DFT results

C1 N1 Na1 O1 (space group Cm) (in the AgNCO lattice) was studied in rVV10, where its average electron effective mass equals 0.67 m0.

Ag2 Ga1 Sb1 Te4 (space group C2) was studied in HLE16 (remark: doubtful), where its average electron effective mass equals 0.70 m0.

Ba1 Pb2 Sr1 Te4 (space group P2/m) was studied in DFT-PBEsol, where its average electron effective mass equals 0.19 m0.

Within SCAN+rVV10, Cd2 Pb1 Se1 Te2 (space group P3m1) (remark: doubtful) is found to have an average electron effective mass of 0.20 m0.

I6 K2 Pb1 Sr1 (space group Fm-3m) was studied in DFT-PBEsol, where its average electron effective mass equals 0.31 m0.

manganese(II) fluoride (space group P4/nbm) was studied in DFT-r2SCAN, where its average electron effective mass equals 0.50 m0.

B1 Mg1 N3 Sr2 (space group P4/mmm) was studied in DFT-r2SCAN, where its average electron effective mass equals 0.21 m0.

Cd5 Se1 Te4 (space group I-4) (+4.5% shear deformation between [110] and [001]) was studied in DFT-PBEsol, where its average electron effective mass equals 0.05 m0.

Within HLE16, Ca2 Cl2 Te1 (space group P-3m1) is found to have an average electron effective mass of 0.92 m0.

Cd1 Mg4 Se8 Zn3 (space group C2) (uniaxially strained by +1.5% along [001]) was studied in DFT-r2SCAN, where its average electron effective mass equals 0.18 m0.

magnesium pyroarsenate (space group P-1) was studied in DFT-PBEsol, where its average electron effective mass equals 0.41 m0.

C6H8P2O4S (space group P21/m) was studied in r2SCAN+D4 (remark: doubtful), where its average electron effective mass equals 3.20 m0.

C2H6S2 (space group P212121) (+1.5% shear deformation between [100] and [010]) was studied in HSE06+D3(BJ) (remark: doubtful: the cell isn't fully relaxed), where its average electron effective mass equals 1.49 m0.

Within DFT-PBEsol, Mg6 S1 Se5 (space group P-62m) is found to have an average electron effective mass of 0.25 m0.

Within optB86b-vdW, Na2 Nb1 O4 Tl1 (space group I-42m) (+2% biaxial strain parallel to (110)) is found to have an average electron effective mass of 0.68 m0.

Ba1 Ca1 Hg1 P2 (space group Cmc21) was studied in SG4, where its average electron effective mass equals 0.18 m0.

C2H8BrN (space group C2/m) was studied in vdW-DF, where its average electron effective mass equals 0.97 m0.

Within AK13, SbAlI6 (space group C2/m) is found to have an average electron effective mass of 2.79 m0.

Cu1 Sc1 Se3 Zn1 (space group Cm) was studied in DFT-r2SCAN, where its average electron effective mass equals 1.59 m0.

carbon dioxide (space group P42/mnm) (P = 0.5 GPa) was studied in r2SCAN+D3(BJ), where its average electron effective mass equals 0.71 m0.

Within TASK, Bi1 In1 Se2 (space group R3m) (uniaxially strained by +1% along [1-100]) is found to have an average electron effective mass of 0.27 m0.

C14H20MnN2S10 (space group P-1) was studied in r2SCAN+D3(BJ) (remark: doubtful), where its average electron effective mass equals 3.36 m0.

Ag1 F6 S16 Sb1 (space group C2/c) (P = 0.5 GPa) was studied in HSE06+D3(BJ) (remark: doubtful), where its average electron effective mass equals 1.71 m0.

Cr1 Cs3 O8 (space group I-42m) was studied in AM05, where its average electron effective mass equals 3.48 m0.

CdZnSnO4 (space group Pmma) (-3% uniaxial strain along [001]) was studied in DFT-PBEsol, where its average electron effective mass equals 0.16 m0.

SrSbAsO6 (space group P-31m) was studied in DFT-PBEsol, where its average electron effective mass equals 0.51 m0.

Within DFT-PBEsol, TeSeO4 (space group Ima2) (-3% biaxial strain in the (100) plane) is found to have an average electron effective mass of 0.42 m0.

lead polonide (space group F-43m) was studied in DFT-r2SCAN, where its average electron effective mass equals 0.49 m0.

Within DFT-HSE06, Co8P8Te5Se3 (space group P1) is found to have an average electron effective mass of 1.08 m0.

Within DFT-PBEsol, calcium pyrotantalate (space group Fd-3m) ((001) plane strained biaxially by +2%, remaining dimensions unchanged) is found to have an average electron effective mass of 0.72 m0.

Within DFT-r2SCAN, HfO2 (space group Pbcn) (-0.75% uniaxial strain along [001]) is found to have an average electron effective mass of 1.00 m0.

Cl5 Cs2 Tl1 (space group I4mm) (uniaxially strained by -0.75% along [110]) was studied in WC, where its average electron effective mass equals 0.72 m0.